Computed values

BrI [No. 63] was studied in r2SCAN+D3(BJ), where its CBM effective mass equals 0.67 m0.
ZrMo3V2N6 [P3m1] was studied in PET-OMat-S (machine-learned potential), where its bulk elastic modulus equals 303 GPa.
MnCu2Ga [No. 123] was studied in LDA+SOC (remark: not the ground state), where its near-Fermi-level density of states (DOS, window half-width ≈ 0.2 eV) equals 0.716 states/eV per atom, its largest single-site spin moment (m_max) equals 2.706 μ_B and its largest orbital moment magnitude on any atom equals 0.022 μ_B.
Within HSE06, TiCoPtAl [No. 93] is found to have a volume of 13.7 A^3/atom.
In5GaN5As [No. 8] was studied in r2SCAN, where its lattice parameter a equals 13.47 angstrom, its unit-cell parameter b equals 3.578 angstrom, its cell parameter along the c axis equals 8.556 angstrom, its ρ equals 6.590 g/cm^3, its average nearest-neighbor distance ⟨d_NN⟩ equals 2.156 angstrom and its cell angle beta (conventional cell) equals 105.5 deg.
Within r2SCAN+rVV10, MnCoAl4O8 [No. 216] (remark: not the ground state) is found to have a CBM effective mass of 4.69 m0.
Ag2ZnSiSSe3 [No. 8] (+2.4% biaxial strain in (001), no Poisson relaxation) was studied in PBEsol, where its E_strained − E_unstrained equals 10.37 meV per atom and its avg. in-plane stress (+ = tension) equals 2.985 GPa.
In experiments on NiTiO3 (hexagonal, R-3) at ambient pressure, the density is 5 g/cm³ (298 K). In experiments on NiTiO3 (ilmenite, R-3) at ambient pressure, a = 5.044, c = 13.819 Å. Within r2SCAN, ilmenite NiTiO3 [R-3] (at 8 GPa) is found to have a lattice parameter a of 4.982 angstrom, a cell parameter along the c axis of 13.49 angstrom, a ρ of 5.310 g/cm^3, an average nearest-neighbor distance ⟨d_NN⟩ of 1.890 angstrom, a minimum first-shell distance around O of 1.863 angstrom and a longest O bond length in the first coordination shell of 2.075 angstrom.
Within LDA, Re3S2Se2Te2 [P3m1] is found to have a near-Fermi-level density of states (DOS, window half-width ≈ 0.2 eV) of 0.877 states/eV per atom.
Within HSE06, Pb2FeMoO6 [No. 123] (remark: doubtful) is found to have a magnetization M of 0.40 μ_B/atom.
Yb2Eu2Bi2O [No. 139] was studied in PBEsol, where its lattice parameter a equals 4.661 angstrom, its cell parameter along the c axis equals 16.51 angstrom, its ρ equals 10.04 g/cm^3, its average nearest-neighbor distance ⟨d_NN⟩ equals 2.693 angstrom, its minimum first-shell distance around Bi equals 3.247 angstrom and its longest Bi bond length in the first coordination shell equals 3.323 angstrom.
Within PET-MAD-S 1.6 (machine-learned potential), Ti6InBi [No. 200] is found to have a minimum optical phonon frequency ω_min at the Γ point (imaginary modes negative) of 76.81 cm-1.
Mg3MnO4 [No. 47] ((010)-plane biaxial strain: -0.8%) was studied in LDA, where its magnetization M equals 0.00 μ_B/atom.
PtCu15 [No. 187] was studied in r2SCAN, where its formation enthalpy equals -0.02 eV atom⁻¹.
In2Al2NAs3 [No. 25] was studied in GFN1-xTB (tight binding) (remark: doubtful: it relaxed to a cell whose proportions differ from the given one's by over 8%), where its volume equals 20.3 A^3/atom.
Ce4IrSeS2 [No. 10] was studied in MACE-MPA-0 (machine-learned potential) (remark: without LO-TO splitting), where its ω_max(Γ) equals 232 cm-1.
Within HISS, ZrNbSe2Te2 [P3m1] is found to have a near-Fermi-level density of states (DOS, window half-width ≈ 0.2 eV) of 0.434 states/eV per atom.
Within PBEsol, Pt2P [No. 123] is found to have a near-Fermi-level density of states (DOS, window half-width ≈ 0.4 eV) of 0.385 states/eV per atom.
As measured, BaO (phase not stated) has an electron mass of 0.59 m_e (600 K, Hall mobility). B8 BaO was studied in AM05, where its CBM effective mass equals 0.52 m0.
Within LDA, In2BiS [R-3m] is found to have a near-Fermi-level density of states (DOS, window half-width ≈ 0.2 eV) of 0.487 states/eV per atom.
Within mTASK, Mg2HgC3N6 [No. 12] is found to have a CBM effective mass of 0.98 m0.
CdZn2SeTe2 [No. 156] was studied in LMBJ, where its directionally averaged hole effective mass (harmonic mean) equals 0.377 m0.
Within HSE06, Ba3MoO6 [No. 12] (applied [100]–[010] shear of +6.75%) is found to have an average nearest-neighbor distance ⟨d_NN⟩ of 2.124 angstrom, a minimum first-shell distance around Mo of 1.906 angstrom and a longest Mo bond length in the first coordination shell of 1.936 angstrom.
1T-MoS2 [No. 164] (at 4 gigapascals) was studied in HSE06+D3(BJ), where its calculated E_gap equals 0.00 eV.
Within rVV10, C16H10HgN4S4 [No. 5] ((001)-plane biaxial strain: -2.4%) is found to have an E_strained − E_unstrained of 1.146 meV per atom and an avg. in-plane stress (+ = tension) of -0.753 GPa.
orthorhombic Ba2In2O5 (-2% strain applied along the [010] axis) was studied in PBEsol (remark: doubtful), where its directionally averaged hole effective mass (harmonic mean) equals 0.685 m0.
Within PET-OMat-S (machine-learned potential), Mg6TeSe5 [No. 12] is found to have a bulk elastic modulus of 56 GPa.
ScInSe2 [No. 160] was studied in r2SCAN, where its formation enthalpy equals -1.36 eV atom⁻¹.
Sr2Zr3O8 [C2/m] was studied in RS-DDH, where its calculated lowest direct bandgap equals 6.734 eV.
Within rev-vdW-DF2, Sc2Bi2Sb2S9 [No. 8] is found to have a directionally averaged hole effective mass (harmonic mean) of 0.455 m0.
MgLaFe2Sb2 [No. 164] was studied in PBEsol, where its ρ equals 7.178 g/cm^3, its average nearest-neighbor distance ⟨d_NN⟩ equals 2.728 angstrom, its lattice parameter a equals 4.386 angstrom and its average of the 7 shortest interatomic distances from the Fe site equals 2.656 angstrom.
RbAgC2 [No. 131] was studied in PBEsol, where its CBM effective mass equals 0.39 m0.